Computed values

D022 TaAl₃ [I4/mmm], -0.5% (100) biaxial strain / r2SCAN / calculated VBM–CBM gap 0.00 eV [experimental value: unstrained TaAl3 (I4/mmm): band gap = 0 eV (metallic, no gap)]
Al1 Ni1 Ti4 [I422] / rMS-RPBEl / V/N 16.1 Å³/atom
La1 Na1 Se4 Sr2 [P2/m], -1.5% (001) biaxial strain / PBEsol / static dielectric constant ε0 13.6
Ga1 Na1 O4 Zn2 [I4̄2m] / PBEsol (remark: without LO-TO splitting) / top zone-centre optical mode 631 1/cm
As1 Au1 Rb2 [Cmcm] / LDA / electron effective mass m* 0.27 m₀
Al5 Pt1 [I4/mcm] / PET-MAD-S 1.6 (machine-learned potential) / E_form -0.47 eV atom⁻¹
N2 Si1 Zn1 [R3m] / MS1 / V/N 10.5 Å³/atom
Nb1 Ru2 Ti1 [P4/mmm] / HSE06 / bulk elastic modulus 255 GPa
In3NAs2 [P3m1], -3% uniaxial strain along [0001] / r2SCAN / V/N 23.6 Å³/atom
F1 S1 Y1 [P6̄m2] / r2SCAN / a-axis length 3.902 angstrom / c-axis lattice parameter 3.836 angstrom / density 4.594 g/cc / average distance from each atom to its closest neighbor 2.488 angstrom / average distance d_avg from S to the 12 nearest atoms 2.959 angstrom [experimental value: F1 S1 Y1 (hexagonal β, P63/mmc): density = 3.97 g/cm³ (X-ray density)]
Ge2 N4 Sn1 [Imma] / PET-OMat-S (machine-learned potential) / V/N 11.4 Å³/atom
Ca2Co4B4ON [Cmmm], +2.4% uniaxial strain along [100] / HSE06 / calculated VBM–CBM gap 0.00 eV